{"formula": "Mg cluster with 5 atoms on Ag(111)", "case": "lowest flat-lying form", "xc": "r2SCAN+rVV10", "shortest Mg-Mg bond length in the cluster [Å]": 3.08, "minimum distance to surface Ag atoms [Å]": 2.66, "Σq_Bader over the cluster atoms [e]": 4.35, "net Hirshfeld spin moment of the cluster [Bohr magnetons]": 0.0, "energy to detach the cluster from the support with its shape held frozen (positive if bound) [eV]": 7.21}
{"formula": "α-Al₂O₃", "case": "vanadium-on-aluminum substitution, charge 0, spin 1, about C3 symmetry, nucleus: V with 6 O at 1.94 to 2.03 Å, part of the defect and with the most spin", "xc": "PBEsol on HSE06 geometries", "remark": "transition-metal guests' couplings missed their lab check; the orbital term is left out, and may be large", "isotropic hyperfine constant a_iso of vanadium-51 [MHz]": -116, "⁵¹V anisotropic hyperfine coupling constant b (A∥ = A_iso + 2b) [MHz]": -35.9}
{"formula": "reaction Ru(CH2CHCHCH2)(PhEt)* → Ru(cyclo[C(CH2CH2)CHCHCHCHCH])(CH2CHCHCH2)* + H* on Ru(10-15) precovered with 5.9 O per nm²", "case": "1.69 nm² cell, PhEt: ethylbenzene", "xc": "r2SCAN+rVV10//rev-vdW-DF2", "remark": "the same calculation in rev-vdW-DF2 missed its lab check on clean surfaces' barriers; the layer rearranges into a higher form than its reference, and a lower one may exist; the search may have missed a lower arrangement of the layer; it binds differently on the clean surface", "transition-state destabilisation relative to the clean surface, both energies referenced to the gas (positive = less stable) [eV]": 1.67}
{"formula": "ZrN", "sg": "Fm3̄m", "case": "Oᵢ migration", "xc": "r2SCAN + harmonic transition-state theory", "remark": "not checked against measurements; most of the impurity would be trapped at vacancies, so a measured diffusivity would be lower", "log10 diffusivity (m²/s, T = 100 °C)": -37.6, "log10 diffusivity (m²/s, T = 400 °C)": -23.4, "log10 diffusivity (m²/s, T = 800 °C)": -16.8, "diffusion activation energy Q (from the slope of the Arrhenius plot at 400 °C) [eV]": 2.36, "common logarithm of the diffusion frequency factor D₀ in m²/s at 400 °C": -5.7}
{"formula": "amorphous phase of In-Ga-Zn-O with 2:1:3 cation stoichiometry", "case": "Zn atom (bonded to 4 O at 1.93 to 2.00 Å), defect-free, quenched sample 6", "xc": "LAK on r2SCAN geometries", "remark": "such values missed their lab check; a learned potential made the glass", "⁶⁷Zn C_Q [MHz]": -20.1}
{"formula": "clean (111)-oriented Cu₂O surface", "case": "N atom (in C5H8N2; bonded to 3 C; one of 2 alike) of reacted 1,3-dimethylimidazol-2-ylidene (turned into C5H8N2O (with O from the slab, with no bond to the surface)), coverage 0.81 per nm²", "xc": "PBEsol ΔSCF on r2SCAN+rVV10 geometries", "remark": "not checked against measurements; another termination may be more stable; the surface is metastable, as it has a lower form; includes a rearrangement of the slab; other products may be lower; less sure, as electrons probably drifted into a level that the hole pulls down", "N 1s core-level shift vs. N bonded to 3 C in gas-phase 1,3-dimethylimidazol-2-ylidene [eV]": 0.40}
{"formula": "CoFe", "sg": "Pm3̄m", "case": "in tension along [110], other stresses relaxed", "xc": "PBEsol", "bond distance r_Co–Fe (bond with the largest elongation, ε_tensile = 0%) [Å]": 2.426, "bond distance r_Co–Fe (bond with the largest elongation, ε_tensile = 1%) [Å]": 2.438, "bond distance r_Co–Fe (bond with the largest elongation, ε_tensile = 2.5%) [Å]": 2.455, "bond distance r_Co–Fe (bond with the largest elongation, ε_tensile = 5%) [Å]": 2.486, "bond distance r_Co–Fe (bond with the largest elongation, ε_tensile = 7.5%) [Å]": 2.520, "bond distance r_Co–Fe (bond with the largest elongation, ε_tensile = 10%) [Å]": 2.555}
{"formula": "gas-phase oxidative addition of SiHCl₃ to RhH(CO)₃ to form RhH₂(SiCl₃)(CO)₃", "xc": "PW6B95-D3(BJ)//ωB97X-D3(BJ)", "remark": "the same calculation in ωB97M-V missed its lab check on transition metals' reaction enthalpies", "H(products) − H(reactants) at 298 K [kJ mol⁻¹]": -59.1}